Computed values

La4AsPTe2 [Pmm2, #25], -3% biaxial strain in the (001) plane
functional: DFT-r2SCAN
electronic density of states near the Fermi level (within about 0.2 eV): 0.321 states/eV per atom
strain energy: 22.28 meV/atom
average in-plane normal stress (+ tensile, − compressive): -3.967 GPa

ZrMo2 Laves phase
functional: DFT-PBEsol
electronic density of states near the Fermi level (within about 0.2 eV): 0.556 states/eV per atom

Mg4CuPdGe2 [P-6m2]
functional: DFT-PBEsol
electronic density of states near the Fermi level (within about 0.2 eV): 0.358 states/eV per atom

WGaI6 [F-43m, #216]
functional: PBEsol+SOC
electronic density of states near the Fermi level (within about 0.2 eV): 0.776 states/eV per atom

Co3As [Pm-3n, #223]
functional: DFT-HSE06
electronic density of states near the Fermi level (within about 0.2 eV): 0.232 states/eV per atom
degree of spin polarisation around EF: -45.18 %
largest atomic spin magnetic moment: 2.047 μB

alpha-TiPt, -1% biaxial strain in the (100) plane
functional: DFT-PBEsol
electronic density of states near the Fermi level (within about 0.2 eV): 0.947 states/eV per atom
⟨vF⟩: 3.574 10⁵ m/s
strain energy: 3.929 meV/atom
average in-plane normal stress (+ tensile, − compressive): -3.971 GPa

Y2Ga2Sn2N [I4/mmm]
functional: MN15-L
electronic density of states near the Fermi level (within about 0.2 eV): 0.368 states/eV per atom

CuGe4Se3Te2 [I4mm, #107], at 1 GPa
functional: optB88-vdW
electronic density of states near the Fermi level (within about 0.2 eV): 0.478 states/eV per atom

RuRhNi3Al5 [P4mm, #99]
functional: DFT (LDA)
electronic density of states near the Fermi level (within about 0.2 eV): 0.441 states/eV per atom

VSi [P213, #198]
functional: BEEF-vdW
electronic density of states near the Fermi level (within about 0.2 eV): 0.514 states/eV per atom

Ti2Co4NiIr [P4/mmm, #123], on the lattice of Ti2Co4IrPt
functional: DFT-r2SCAN
remark: doubtful
electronic density of states near the Fermi level (within about 0.2 eV): 0.791 states/eV per atom
degree of spin polarisation around EF: -90.10 %
largest atomic spin magnetic moment: 1.452 μB

Zr3SiN [Cmcm, #63]
functional: DFT-r2SCAN
electronic density of states near the Fermi level (within about 0.2 eV): 0.426 states/eV per atom